rev-vdW-DF2 run on uncoated rutile-phase TiO2(110), ordered monolayer of the carboxylic acid C13H23F3O2 (R-COOH → RCOO* + H*, R = 12,12,12-trifluorododecyl, H* on a surface anion), grafting density 3.49 molecules/nm², 2 per simulation cell (remark: sensitive to the slab's thickness) finished: number of gauche defects in the tails = 0 per cell, mean count of surface attachment bonds = 1.5 per molecule, bond length ⟨r(O_mol–Ti_surf)⟩ = 2.06 Å
rev-vdW-DF2 run on clean monoclinic ZrO2(-111), ordered monolayer of the thiol C6H5F9S (R-SH → RS* + H*, R = 1H,1H,2H,2H-perfluorohexyl, H* on a surface anion), grafting density 2.25 molecules/nm², 1 per simulation cell finished: number of gauche defects in the tails = 0 per cell, mean count of surface attachment bonds = 2 per molecule, bond length ⟨r(S_mol–Zr_surf)⟩ = 2.75 Å
rev-vdW-DF2 run on (110) face of bare copper, ordered monolayer of the carboxylic acid C5H10O2 (R-COOH → RCOO* + ½ H2, R = butyl), grafting density 4.46 molecules/nm², 2 per simulation cell finished: number of gauche defects in the tails = 0 per cell, mean count of surface attachment bonds = 2 per molecule, bond length ⟨r(O_mol–Cu_surf)⟩ = 1.94 Å
rev-vdW-DF2 run on clean GaN(10-10), ordered monolayer of the carboxylic acid C12H25NO2 (R-COOH → RCOO* + H*, R = 11-aminoundecyl, H* on a surface anion), grafting density 3.04 molecules/nm², 1 per simulation cell finished: number of gauche defects in the tails = 0 per cell, mean count of surface attachment bonds = 2 per molecule, bond length ⟨r(O_mol–Ga_surf)⟩ = 1.98 Å